DFT results

Within DFT (r2SCAN), Cd3MgSTe3 (R3m) is found to have a formation energy of -0.72 eV per atom.

Within PET-MAD-S 1.6 (machine-learned potential), W4Ta5 (P-3m1) is found to have a formation energy of -0.08 eV per atom.